Calculated properties

* Mo2W4Ta3 in P-3m1, neutral Ta_W (next to 3 Mo, 4 Ta and 1 W), 36-atom cell: r2SCAN meta-GGA mean outward NN displacement Δr around the defect 0.022 angstrom, maximum atomic displacement in the host lattice 0.025 angstrom